According to r2SCAN, Dy3Al2 in P42/mnm, No. 136 has a net magnetic moment excluding 4f moments of 0.00 μB per formula unit. At the r2SCAN level, La2Pm3PuN6 in C2/m, No. 12 shows a net magnetic moment excluding 4f moments of 0.00 μB per formula unit. At the r2SCAN level, PrMgNi4H4 in Pmn21, No. 31 shows a net magnetic moment excluding 4f moments of 0.00 μB per formula unit. At the r2SCAN level, HoCrB4 in Pbam, No. 55 shows a net magnetic moment excluding 4f moments of 0.00 μB per formula unit. At the r2SCAN level, Pm6NiSi2S14 in P3, No. 143 shows a net magnetic moment excluding 4f moments of 2 μB per formula unit and a μ₀M (excl. 4f moments) of 0.046 T. According to r2SCAN, DyZn in Pm-3m, No. 221 has a net magnetic moment excluding 4f moments of 0.13 μB per formula unit, a μ₀M (excl. 4f moments) of 0.034 T and a Fermi-level spin polarization in percent (4f moments excluded) of 7. According to r2SCAN+rVV10, TbFe(CN)6·4H2O in Cmcm, No. 63 has a net magnetic moment excluding 4f moments of 0.00 μB per formula unit. According to r2SCAN+U, huntite-type neodymium ferroborate has a net magnetic moment excluding 4f moments of 0.00 μB per formula unit. At the r2SCAN level, Pr6Fe13Bi in I4/mcm, No. 140 shows a net magnetic moment excluding 4f moments of 0.00 μB per formula unit. According to r2SCAN, Pr3RuO7 in Amm2, No. 38 has a net magnetic moment excluding 4f moments of 0.00 μB per formula unit. At the r2SCAN+U level, Nd4V5Si4O22 in P-1, No. 2 shows a net magnetic moment excluding 4f moments of 9 μB per formula unit and a μ₀M (excl. 4f moments) of 0.26 T. At the r2SCAN level, NdOsO4 in Pna21, No. 33 shows a net magnetic moment excluding 4f moments of 0.00 μB per formula unit. According to r2SCAN, TbNi10Si2 in P4/nmm has a net magnetic moment excluding 4f moments of 1 μB per formula unit, a μ₀M (excl. 4f moments) of 0.077 T and a Fermi-level spin polarization in percent (4f moments excluded) of -33. According to r2SCAN+U, DyFe3(BO3)4 in P3121, No. 152 has a net magnetic moment excluding 4f moments of 0.00 μB per formula unit. At the r2SCAN level, pyrochlore neodymium ruthenate shows a net magnetic moment excluding 4f moments of 0.00 μB per formula unit. At the r2SCAN level, Ho2In in P63/mmc, No. 194 shows a net magnetic moment excluding 4f moments of 0.76 μB per formula unit, a μ₀M (excl. 4f moments) of 0.11 T and a Fermi-level spin polarization in percent (4f moments excluded) of 60.